Simulation summary

- Cr2WMoN4 (Pmm2, #25), -1.5% biaxial strain in the (001) plane: PBE net spin moment 0.24 μ_B/atom
- Fe7Co6Ni (P2/m, #10), +1% biaxial strain in the (001) plane: PBE net spin moment 2.20 μ_B/atom
- Li3AuMn2O4 (Fddd, #70): r2SCAN net spin moment 0.00 μ_B/atom
- Li2NiAlO4 (C2/m, #12), -0.75% biaxial strain in the (001) plane: PBEsol net spin moment 0.12 μ_B/atom
- IrNiSi (F-43m, #216), on the lattice of CoNiSi: r2SCAN net spin moment 0.00 μ_B/atom
- manganese monosulfide (MnS) (Cmc21, #36): r2SCAN0 net spin moment 0.00 μ_B/atom
- GdAgS2 (R3m, #160), -1.2% biaxial strain in the (0001) plane: PBE net spin moment 1.75 μ_B/atom
- MnBiSbTe4, free-standing 2D crystal: LDA net spin moment 0.71 μ_B/atom
- KMnTiF7 (Cmcm): PBE+U net spin moment 0.50 μ_B/atom
- vanadium dioxide (VO2) (I4/mmm, #139): HSE06 net spin moment 0.33 μ_B/atom
- CoNi7Al8 (Pmmm), -1% biaxial strain in the (001) plane: PBEsol net spin moment 0.03 μ_B/atom
- KLaCr2O6 (P4/mmm, #123), at 4 GPa: HSE06 net spin moment 0.40 μ_B/atom